DFT results

Cd2HgSe2S (P3m1, #156) by PBE -> energy of mixing from Cd2HgS3 and Cd2HgSe3 in the P3m1 structure -1.175 meV/atom